DFT results

[HSE06] LiVO2 (C2/m): calculated E_gap = 2.39 eV
[r2SCAN] SrNi2Rh3 (P6/mmm): number of electrons in occupied 3d states per Ni atom = 8.8, occupied Ni 3d band center relative to the Fermi level = -1.66 eV, number of electrons in occupied 4d states per Rh atom = 8.4, occupied Rh 4d band center relative to the Fermi level = -2.41 eV
[r²SCAN shifted to the HSE06 gap] K4RhIr3S8 (R-3m): long-wavelength refractive index = 2.77, high-frequency dielectric constant = 7.68, index of refraction at 589 nm = 3.21, long-wavelength birefringence = 0.556, birefringence Δn at 589 nm = 0.721, photon energy hν at the 1 per micron onset of direct absorption = 2.12 eV
[r²SCAN+rVV10] LaY2As3 (P-3m1): interband ε2 at 0.5 eV = 0.35, interband ε2 at 0.75 eV = 4.7, interband ε2 at 1 eV = 10, interband ε2 at 1.25 eV = 10, interband ε2 at 1.5 eV = 11, interband ε2 at 2 eV = 9.6
[r²SCAN+rVV10] BaPtBi2 (Cmmm): mean Bader charge on barium atoms = 1.27 e, mean Bader charge on platinum atoms = -0.99 e, mean Bader charge on bismuth atoms = -0.14 e
[r²SCAN+rVV10] SrLaPd2Sb2 (P-3m1): 400–700 nm absorption cross section per volume of a sphere in water in the small-particle limit = 19 μm²/μm³, 700–1350 nm absorption cross section per volume of a sphere in water in the small-particle limit = 7.6 μm²/μm³
[r²SCAN+rVV10] SrAs2 (Pnma): 400–700 nm absorption cross section per volume of a sphere in water in the small-particle limit = 6.8 μm²/μm³, 700–1350 nm absorption cross section per volume of a sphere in water in the small-particle limit = 3.5 μm²/μm³
[r²SCAN+rVV10] TlPbSeCl (R3m): nearest-neighbour bond length d(Pb–Se) = 2.95 Å, nearest-neighbour bond length d(Pb–Cl) = 3.11 Å, nearest-neighbour bond length d(Tl–Se) = 3.21 Å
[r²SCAN+U] Li3CoMn2O6 (C2): mean combined spin moment of each Co atom and the polarization it induces = 3 Bohr magnetons
[r2SCAN] Ca3Pd4Si2 (C2/m): unscreened plasma frequency = 4.10 eV, rms Fermi velocity ⟨v_F²⟩^(1/2) = 5.94 ×10⁵ m/s, figure of merit ρ0λ = 19.7 ×10⁻¹⁶ Ω m², smallest principal plasma frequency = 1.50 eV, largest principal value of ωp = 6.10 eV, figure of merit ρλ along the optimal transport axis = 10.2 ×10⁻¹⁶ Ω m²
[r2SCAN] Zr2Ni2InSb (Pm): Eg (r2SCAN, no SOC) = 0.35 eV
[r2SCAN] SrMgRhZn2 (P4/mmm): interband ε2 at 3 eV = 8.4, interband ε2 at 5 eV = 5.3